With r2SCAN+D3(BJ)-ATM, we obtain for BaHSI [P63mc] (remark: doubtful) a hole effective mass m_h* harmonically averaged over directions of 2.680 m_e.
With LDA, we obtain for tetragonal CsSrH₂F [P4/mmm] (at p = 1.5 GPa) a total (electronic + ionic) dielectric constant of 21.1.
With SOGGA, we obtain for orthorhombic K₅H₄Cl [Immm] an atomic volume of 24.3 Å³/atom.
Calculations on tetragonal PdAuAgCu [I4̄m2] with PBEsol yield an atomic volume of 14.9 Å³/atom.
Calculations on NbGaN2 [P3m1] with LDA yield an electronic density of states near the Fermi level (within about 0.2 eV) of 0.397 states/eV per atom and an avg. Fermi velocity v_F of 3.780 10⁵ m/s.
With HSEsol+SOC, we obtain for trigonal AgAuTe₂ [P3m1] a theoretical band gap of 0.00 eV.
Calculations on rhombohedral Sn₃AsO₄F₃ [R3] with r2SCAN (remark: doubtful: two programs disagree under PBEsol) yield a hole effective mass m_h* harmonically averaged over directions of 4.358 m_e.
Calculations on Fe3Ga [Immm] (+2% uniaxial strain along [010]) with HSE06 yield a magnetization M of 2.17 μB per atom.